Computed values

[DFT (LDA)] polar orthorhombic (Pca21) ZrO₂ with Ga on 6.25% of the cation sites and compensating vacancies on 1.56% of the O sites, (001) film at +2% biaxial strain, one quasi-random Zr30Ga2O63 cell, uniform polarization reversal with oxygen crossing the cation planes, through Pbcm (remark: the same calculation in r2SCAN+rVV10 missed its lab check; real films switch at far lower fields): intrinsic coercive field from the maximum slope of the switching path, forward = 15.6 MV/cm, intrinsic coercive field from max. dE/dP along the path, backward switching = 13.9 MV/cm
[DD-PBE0 on HSE06 geometries] monoclinic ZrO2 (space group P21/c), Cl on O's site next to F on O's site, charge -1, spin 1/2, on the O site with 3 Zr at a mean 2.09 Å and the O site with 3 Zr at a mean 2.09 Å, about C1 symmetry, nucleus: Zr with 7 O at 2.06 to 2.26 Å, 3.19 Å from the atom with the most spin (remark: hardly checked against measurements for such a metal; this charge is never the stable one; the orbital term is left out, and may be large; the isotropic part lacks core polarization): Zr-91 spin-dipolar hyperfine constant A_dip (A∥ = A_iso + 2A_dip) = -5.88 MHz
[rev-vdW-DF2 on r2SCAN+rVV10 geometries] a-Sc₂O₃, one He atom, at one cell's lowest site, centred 2.1 Å from the nearest atom of the undisturbed glass, closest contact He to Sc 2.14 Å (remark: not checked against measurements; a learned potential made the glass): solution energy E_sol (gas-phase reference, negative = bound) = 0.60 eV
[DFT-HSE06] near-interface O interstitial in HfO₂/Si(001), 7.1 Å into the amorphous HfO2 from interface 2, the lower (001) face of Si against HfO2, bonded to 2 Hf + 1 O at charge 0, bonded to 3 Hf at charge -2, Fermi level at the VBM of Si, against O2 molecules (remark: one site in one model; includes a wider rearrangement of the stack; not converged with the cell's size; its depth differs with its charge; not checked against measurements): formation energy (q = -2) = -1.14 eV
[DFT-r2SCAN] amorphous In-Ga-Zn oxide (In:Ga:Zn = 1:3:2), Ga atom (bonded to 4 O at 1.83 to 1.88 Å), defect-free, quenched sample 6 (remark: such values missed their lab check; a learned potential made the glass): nuclear quadrupole coupling constant C_Q of ⁷¹Ga = -17.6 MHz, electric field gradient asymmetry parameter = 0.34
[r2SCAN+rVV10] Ca-Ta co-doped m-Hf₀.₅Zr₀.₅O₂ (P21/c), 6.25 cat% Ca and 12.5 cat% Ta, stress-free, one quasi-random Hf13Zr13Ta4Ca2O64 cell (remark: not checked against measurements): shortest lattice parameter of the pseudocubic cell = 5.107 angstrom, middle pseudocubic lattice parameter = 5.203 angstrom, longest pseudocubic lattice parameter = 5.268 angstrom
[r2SCAN+rVV10] Si dangling bond backed by two Si and one Ge near the interface of the HfO₂/SiO₂ stack on Si₀.₇₅Ge₀.₂₅(001) strained to Si, 0.4 Å into the Si0.75Ge0.25 from interface 1, the upper (001) face of Si0.75Ge0.25 against SiO2, total charge 0, reaction: Si-H + H′2 → Si-H′ + HH′ (remark: one path at one site in one model; the same calculation in HSE06 missed its lab check): E_IS − [E(neutral passivated site) + E(H₂, gas)] = -0.35 eV, product-state energy referenced to the isolated neutral passivated defect and gaseous H₂ = 0.00 eV
[r2SCAN ΔSCF] rutile (titanium(IV) oxide), complex formed by a Ga atom occupying a Ti lattice site and a Ga atom occupying a Ti lattice site, charge -2, atom: Ti with 6 O at 1.85 to 2.09 Å, 3.5 Å from the defect (remark: such values missed their lab check, which had only other elements): Ti 2p binding energy shift with respect to the pristine bulk = -0.11 eV, initial-state term of ΔE_B(Ti 2p) (defective minus perfect crystal) = -0.20 eV, final-state contribution to the Ti 2p core-level shift relative to the perfect crystal = 0.09 eV
[DFT-r2SCAN] interstitial C at the Σ11 (113)[11̄0] symmetric tilt grain boundary in fluorite CoSi₂, one solute atom per 0.94 nm² (remark: not checked against measurements; it's nearly two separate defects in one place; on the faces it's nearly two separate defects; the host has moments that may be an artifact; the fracture surfaces are metastable): Δ(2γ_int) per solute atom in the Rice-Wang model, solute at its most stable site on either fracture surface (negative = embrittling) = -1.43 eV, solute-induced change in work of separation, with the solute at its most stable site on either fracture surface = -0.24 J m-2, free-surface segregation energy from its most stable form, which pushes one Co off its site into an interstice, in bulk CoSi2 (negative if bound) (solute at its most stable site on either fracture surface) = -2.26 eV
[PBE0-D3(BJ)//ωB97X-D3(BJ)] intermediate in the oxidative addition reaction RuCl₂(CO)₂ + SiH₂Cl₂ → RuH(SiHCl₂)Cl₂(CO)₂ in the gas phase, singlet, with both the old and the new bonds (remark: not checked against measurements): enthalpy at 298 K with respect to the infinitely separated reactants = -75.7 kJ mol⁻¹
[r2SCAN+rVV10] MgF₂(110) facet, ligand transfer F* + SiHCl(CH3)2 → H* + SiFCl(CH3)2, which hands H to a top Mg atom (originally bonded to 5 F), 1.58 nm² cell (remark: not checked against measurements; the ligand ends on another atom): reaction energy from the separated reactants to the separated products = 0.96 eV, desorption energy of the gaseous reaction product = 0.39 eV
[r2SCAN on r2SCAN+rVV10 geometries] a-MgAl₂O₄, reaction Al-O + HF → Al-F + H-O of one molecule with one Al-O bond, lowest found in a search over such bonds (remark: barely checked against measurements; a learned potential made the glass; probably about 0.2 eV too low, to judge by coupled cluster on molecules; the search is unsure in glasses with a metal; the molecule may have easier ways to react; the attacked bond doesn't fully break; a higher saddle may lie on the way): transition-state energy relative to the gas-phase molecule and pristine glass = -0.32 eV
[HSE06 on r2SCAN geometries] an extra W atom in amorphous GeSe, charge +3, Fermi level at mid-gap, mean over cells' lowest sites (remark: not checked against measurements; a learned potential made the glass): solution energy relative to an isolated W atom = -5.79 eV
[DFT-r2SCAN] amorphous In-Ga-Zn oxide (In:Ga:Zn = 1:3:6), O atom (bonded to 2 In and 2 Zn; 2.53 Å from the defect) at an O vacancy (charge +2; the missing O was bonded to 1 In, 1 Ga and 2 Zn; nearest metals Ga at 2.2 Å, Zn at 2.2 Å, Zn at 2.3 Å, In at 2.5 Å and Zn at 2.9 Å) (remark: such values missed their lab check; a learned potential made the glass): NQCC C_Q for ¹⁷O = 5.40 MHz, electric field gradient asymmetry parameter = 0.69
[G0W0@ωB97X-D3(BJ)//ωB97X-D3(BJ)] gaseous Ti(SiH3)Cl3, name: trichloro(silyl)titanium (remark: not checked against measurements): E_B of occupied level 1 (numbered from the HOMO, degenerate levels grouped) = 9.8 eV, E_B of occupied level 2 (numbered from the HOMO, degenerate levels grouped) = 11.9 eV, E_B of occupied level 3 (numbered from the HOMO, degenerate levels grouped) = 12.3 eV, E_B of occupied level 4 (numbered from the HOMO, degenerate levels grouped) = 12.7 eV, E_B of occupied level 5 (numbered from the HOMO, degenerate levels grouped) = 13.1 eV, E_B of occupied level 6 (numbered from the HOMO, degenerate levels grouped) = 13.3 eV
[r2SCAN on HSE06 geometries] monoclinic gallia, complex formed by Li at an interstitial site and a Zn atom occupying a Ga lattice site, charge +2, spin 1, on the Ga site with 4 O at a mean 1.84 Å, about Cs symmetry, nucleus: Zn with 4 O at 1.80 to 2.08 Å, 1 Ga at 2.50 Å and 1 Li at 2.50 Å, part of the defect, 2.99 Å from the atom with the most spin: ⁶⁷Zn electric quadrupole coupling e²qQ/h = -47.3 MHz, net spin within the atom's Voronoi cell = -0.001 electrons
[DD-r2SCAN] hexagonal lanthanum(III) oxide (space group P3̄m1), Co atom occupying a La lattice site, net spin 3 μB at charge -1 and 2 μB at charge -2, in a metastable form at charge -2 (remark: it has rearranged away from the named sites): (1-/2-) thermodynamic transition level above the valence band edge = 4.84 eV, (1-/2-) thermodynamic transition level below the conduction band edge = 1.20 eV
[r2SCAN molecular dynamics] initially bare Al(111), then modified (added O: 10.9 per nm²), recoil ejection of Al from the surface, kick along the outward normal to the Al atom, which has 9 Al-Al and 3 Al-O bonds to the surface and lies 0.68 Å below the highest atom, 0.83 nm² cell at 0 K, one trajectory after a recoil of 9.519 eV: outward normal displacement of Al at t = 55.05 fs = 3.57 angstrom, outward normal displacement of Al at t = 66.6 fs = 4.01 angstrom, outward normal displacement of Al at t = 83.52 fs = 4.53 angstrom, outward normal displacement of Al at t = 104.52 fs = 5.07 angstrom
[DD-r2SCAN] diamond-cubic germanium (space group Fd3̄m), As–vacancy pair (E center), net spin 1 μB at charge 0 and 0 μB at charge -1 (remark: the spin is unsure; depends on the cell's size): (0/1-) thermodynamic transition level above the valence band edge = 0.16 eV, (0/1-) thermodynamic transition level below the conduction band edge = 0.54 eV
[DFT-r2SCAN] diffusion of the interstitial Cu along the (0001) twin boundary in WC-type TaN (remark: not checked against measurements; a path might leave an antisite behind): minimum migration barrier over directions, relative to the bulk value = -0.41 eV, migration barrier in the easiest direction minus the bulk's, plus the segregation energy = -0.44 eV
[binary-encounter-Bethe (BEB) theory on G0W0 levels//ωB97X-D3(BJ)] gaseous ZnCl(dmae), name: chloro(2-dimethylaminoethoxo)zinc (remark: not checked against measurements): total electron impact ionisation cross-section at 10 eV = 0.0590 Å², total electron impact ionisation cross-section at 12 eV = 0.765 Å², total electron impact ionisation cross-section at 15 eV = 2.65 Å², total electron impact ionisation cross-section at 20 eV = 6.73 Å², total electron impact ionisation cross-section at 30 eV = 13.0 Å², total electron impact ionisation cross-section at 50 eV = 18.8 Å²
[PBE0-D3(BJ)/SMD//B3LYP-D4] the aqueous cleavage of the Ta-O bond of TaO(OH)2-OTaO(OH)2 (a cluster model of Ta2O5) by HF, 2 further explicit waters, etchant at 1 mol/L, a path on which the metal first binds the new group (remark: this method missed its lab check; the change with temperature is unreliable; the vibrations don't confirm a saddle; the metal has fewer neighbors than in many solids, so may react far more easily than its film; the metal may hold too few waters; ωB97M-V's barriers on metals are below measured ones; forms with a further bridge, which can be much lower, were left out): log10 of the reaction rate per bond in 1/s from the Eyring equation at 80 °C with 1 M etchant = 3.6
[transition-state theory on RPBE//r2SCAN+rVV10] otherwise uncovered GaP(110), reaction SH* → S* + H* (decomposition of an adsorbed fragment; the group's H moves to a surface P atom that is three or more bonds from its site, and its S atom bonds to a surface Ga atom that is two bonds from its site) at two bonded surface atoms (Ga-SH and P-H), 1.25 nm² cell (remark: r2SCAN+rVV10 missed its lab check on barriers): log10 of the forward rate constant in s⁻¹ from the reactant state at 400 °C = 6.5, log10 of the forward rate constant in s⁻¹ from the reactant state at 550 °C = 7.4, log10 of the forward rate constant in s⁻¹ from the reactant state at 700 °C = 8.1
[HSE06-D3(BJ)//r2SCAN+rVV10 with a CCSD(T) cluster correction] H-covered Si(001)-2×1, reaction Ga(CH3)3(g) + H* → Ga(CH3)2* + CH4(g) (exchange with a surface group; the two bonds swap partners) at a surface Ge atom next to Ge, 2.36 nm² cell (remark: not checked against measurements): adsorption energy E_ads of the reactant (negative = exothermic) = -0.51 eV, reaction energy from separated reactants to separated products = -1.19 eV, energy of reaction with all products still adsorbed, relative to the isolated reactants = -1.38 eV, ΔE for desorption of the volatile product = 0.19 eV